Simulation summary

crystal & space group & system & method & remark & result & experiment \\
\hline
cubic BiNa3Se4 & I-43m, No. 217 & neutral selenium antisite on the bismuth site (Se(Bi)), vs. pure elements, 32 atoms/cell & WC & doubtful: it includes the strain energy of another functional's geometry & defect formation energy 0.96 eV & - \\
orthorhombic tantalum(V) oxide & Cmmm, No. 65 & nitrogen at the oxygen position (N(O)) (site 2 of 3), x_N = 5% & GGA-PBE & - & lattice constant a 3.890 Å; lattice constant b 13.15 Å; lattice constant c 3.894 Å; mean distance from the doped site to its 3 nearest neighbours 2.091 Å; change in volume per atom 0.564 % & - \\
Al7InGa2P10 & Pm & - & r2SCAN+D3(BJ)-ATM & doubtful: it includes the strain energy of another functional's geometry & energy of mixing from In4GaP5 and Al4GaP5 in the R3m structure 4.733 meV/atom & - \\
W3NbS4Se4 & - & free-standing 2D crystal & r²SCAN & - & density of states within about 0.4 eV of the Fermi level 0.348 states/eV per atom & - \\
Sn2ZrSe5S & - & free-standing 2D crystal & r²SCAN & - & mean electron mass 0.56 electron masses & - \\
monoclinic TaBa2LaO6 & C2/m, No. 12 & (010) surface, film thickness 6.1 Å & MACE-MPA-0 (machine-learned potential) & - & surface energy 0.97 J/m² & - \\
tetragonal Zn4Ni3Cu & I4/mmm, No. 139 & (001) biaxial strain, ε∥ = +1.6% & WC & - & density of states within about 0.4 eV of the Fermi level 0.397 states/eV per atom & - \\
Ag & Fm-3m & (111) surface, 9.6 Å film & GGA-PBE & - & surface energy 0.73 J/m² & Ag (Fm-3m): mean surface energy 1.14 J/m² \\
NaCl-type hafnium monocarbide & - & (001) surface, film thickness 9.3 Å & PBE+SOC & - & density of states within about 0.2 eV of the Fermi level 0.170 states/eV per atom & - \\
PdSeS & P21/c & - & r²SCAN & doubtful: it includes the strain energy of another functional's geometry & energy of formation -0.32 eV per atom & - \\
ilmenite-type MgGeO3 & R-3 & (0001) surface, 4.6 Å film & GGA-PBEsol & - & electron affinity 1.69 eV & - \\
monoclinic AlGaLi2O4 & C2/m, No. 12 & (010) surface, film thickness 4.3 Å & revPBE+D3(BJ) & - & ionization potential 5.25 eV & - \\
tetragonal Ni2Fe & I4/mmm, No. 139 & (100) surface, film thickness 3.8 Å & EAM (force field) & - & surface energy 2.08 J/m² & - \\
hexagonal MoSeTe & P6_3mc, No. 186 & - & DFT-LDA & - & mean electron mass 0.55 electron masses & - \\
trigonal germanium(IV) selenide & P-3m1, No. 164 & free-standing 2D crystal, 2 monolayers & rev-vdW-DF2 & - & work function 5.76 eV & - \\
cubic rhenium ditelluride & Pa-3, No. 205 & (110) surface, film thickness 6.9 Å & GGA-PBEsol & - & density of states within about 0.2 eV of the Fermi level 1.073 states/eV per atom & - \\
trigonal ordered Hf0.25Zr0.75S2 & P-3m1, No. 164 & free-standing 2D crystal, 2 monolayers & PET-OMat-S+D3(BJ) (machine-learned potential) & - & cleavage energy 0.43 J/m² & - \\
monoclinic SnVSe4 & C2/m, No. 12 & free-standing 2D crystal, 2 monolayers & GGA-PBEsol & - & density of states within about 0.2 eV of the Fermi level 0.476 states/eV per atom; largest spin moment on one atom 0.756 μB & - \\
monoclinic Ga3Te2Se & Cm, No. 8 & free-standing 2D crystal, 2 monolayers & r2SCAN+D3(BJ) & doubtful & ionization potential 5.33 eV & - \\
monoclinic MoNbZr2C4 & C2/m, No. 12 & (010) surface, film thickness 6.4 Å & r²SCAN & - & work function 3.50 eV & - \\
indium(III) phosphide & - & mercury at the indium position (Hg(In)), on 1 of 16 sublattice sites & DFT-LDA & doubtful: it includes the strain energy of another functional's geometry & substitution energy 1.22 eV & - \\
trigonal Ge7C & P3m1, No. 156 & neutral carbon antisite on the germanium site (C(Ge)) (site 3 of 7), 32-atom host supercell & rev-vdW-DF2 & - & density of states within about 0.4 eV of the Fermi level 0.151 states/eV per atom & - \\
tetragonal Ni2CaP2 & I4/mmm, No. 139 & (100) surface, film thickness 5.8 Å & GGA-PBEsol & - & mean distance to the nearest neighbour 2.337 Å; distance between the film's outermost nuclei 4.081 Å; shortest distance between two atoms 2.176 Å & - \\
triclinic Zn2MgHgS2Se2 & P1, No. 1 & - & PET-OMat-S+D3(BJ) (machine-learned potential) & - & shear modulus (Hill average) 20.54 GPa; Young's modulus (Hill average) 55.28 GPa; highest zone-centre vibration of the computed cell 374.4 cm⁻¹; energy of mixing from HgZn3S2Se2 and HgMg3S2Se2 in the Cm structure 11.53 meV/atom; Poisson's ratio (Hill average) 0.346; longitudinal speed of sound in a polycrystal 4.110 km/s & - \\
monoclinic CuAl2 & C2/m, No. 12 & (100) surface, film thickness 20.1 Å & DFT-LDA & - & density of states within about 0.2 eV of the Fermi level 0.319 states/eV per atom & - \\
monoclinic ZnMg4HgS4Se2 & Cm, No. 8 & bismuth at the sulfur position (Bi(S)) (site 1 of 4), on 1 of 8 sublattice sites & GGA-PBE & - & net spin moment of the cell 1 μB; largest spin moment on one atom 0.191 μB & - \\
tetragonal ordered Mg0.75Zn0.25O & P4/mmm, No. 123 & (110) surface, film thickness 10.6 Å & r2SCANh & - & electron affinity 1.57 eV & - \\
Si3C2Ge & C2 & - & SevenNet-0 (machine-learned potential) & - & energy of formation 0.14 eV per atom & - \\
cubic Co2BeSi & Fm-3m, No. 225 & (110) surface, film thickness 9.4 Å & GGA-PBEsol & - & density of states within about 0.2 eV of the Fermi level 0.541 states/eV per atom & - \\
hexagonal Mg4AsBr3Cl2 & P-62m, No. 189 & - & SCAN & - & energy of mixing from Mg4AsCl5 and Mg4AsBr5 in the P-62m structure -6.931 meV/atom & - \\
rhombohedral ordered Ga0.5Al0.5N & R3m, No. 160 & lead at the aluminum position (Pb(Al)), on 1 of 7 sublattice sites & GGA-PBE & doubtful: it includes the strain energy of another functional's geometry & substitution energy 5.55 eV & - \\
monoclinic GaInO3 & C2/m, No. 12 & (100) surface, film thickness 19.4 Å & revPBE+D3(BJ) & - & ionization potential 6.59 eV & - \\